{"compound": "m-hafnium dioxide", "system": "missing Hf atom, charge +1, spin 1/2, about C1 symmetry, nucleus: Hf with 7 O at 2.03 to 2.19 Å, 2.18 Å from the atom with the most spin", "method": "PBEsol on HSE06 geometries", "remark": "a lower, rearranged state exists; the state is in doubt; the isotropic part lacks core polarization", "isotropic ¹⁷⁷Hf hyperfine coupling a [MHz]": -17.3, "axial ¹⁷⁷Hf hyperfine coupling b (A∥ = a + 2b) [MHz]": -0.49}
{"compound": "single gas-phase pair of neutral P and Sn atoms", "system": "energies in the center-of-mass system, collision at zero impact parameter, lowest state found", "method": "scalar-relativistic CCSD(T)", "remark": "not checked against measurements", "distance of closest approach (at 1000 eV) [Å]": 0.561, "distance of closest approach (at 3000 eV) [Å]": 0.3793}
{"compound": "nitrogen vacancy point defect sitting on the 180° wall between polar domains, wall plane (213̄0), in AlN with the wurtzite (B4) structure", "system": "inversion domain boundary (IDB*) stepping via migration of its kinks, kink spacing 2½ cells, +2% biaxial strain normal to the polar axis, q = +1, 82 Å² of wall per defect", "method": "r2SCAN+rVV10", "remark": "not checked against measurements", "barrier for the same area of wall without the defect [eV]": 0.835}
{"compound": "gas-phase dissociation SiMe2(OH)2⁺ → SiMe2(OH)⁺ + OH", "method": "ωB97M-V//ωB97X-D3(BJ)", "remark": "not checked against measurements", "dissociation energy at 0 K [eV]": 2.25}
{"compound": "the reaction Si3H8* → SiH3SiH2* + SiH3* on Si-terminated C54-TiSi2(111) precovered with 10.3 Cl per nm²", "system": "1.36 nm² cell", "method": "harmonic transition-state theory on optB88-vdW//rev-vdW-DF2", "remark": "the same calculation in rev-vdW-DF2 missed its lab check on clean surfaces' barriers; the surface itself rearranges; the layer rearranges into a higher form than its reference, and a lower one may exist; the layer rearranges into a lower form than its reference; the layer has a lower arrangement that the search missed; the saddle has no imaginary mode on a rigid slab; counts from the reactant's rearranged layer; the top may be too high, as its layer is in a higher form than the reactant's; may include a further rebuilding of the surface", "log10 of the backward rate constant in s⁻¹ (300 °C, per site at unit coverages)": -6.5}
{"compound": "gas-phase dissociative ionization e⁻ + CuCp(OH) → CuCp + OH⁺ + 2 e⁻", "method": "ωB97M-V//ωB97X-D3(BJ)", "remark": "not checked against measurements; the double hybrid and the other functionals disagree", "thermochemical threshold energy at 0 K [eV]": 15.80}
{"compound": "the gas-phase dissociation Mg(NEtMe)(OH) → Mg(OH) + NEtMe", "method": "r2SCAN-D4//ωB97X-D3(BJ)", "remark": "not checked against measurements", "bond dissociation energy at 0 K [eV]": 2.64}
{"compound": "InGaZnO₄ (amorphous, low density, 5.24 g/cm³)", "system": "13 non-hydroxyl O atoms (those within 4 Å of the defect) at interstitial H (charge +1; as a hydroxyl; nearest metals Ga at 2.4 Å, Zn at 2.4 Å, In at 3.1 Å, Ga at 3.3 Å and Ga at 3.3 Å)", "method": "r2SCAN meta-GGA", "remark": "not checked against measurements; a learned potential made the glass; without the cell's charged background, about 0.2 eV higher per unit of positive charge", "mean initial-state O 1s binding-energy shift (relative to the same atoms without the defect) [eV]": 0.08}